Simulation summary

* AgGaO2 (silver gallium oxide) (P3m1, #156): PBE+D3 (remark: doubtful) near-Fermi-level density of states (DOS, window half-width ≈ 0.2 eV) 0.153 states/eV per atom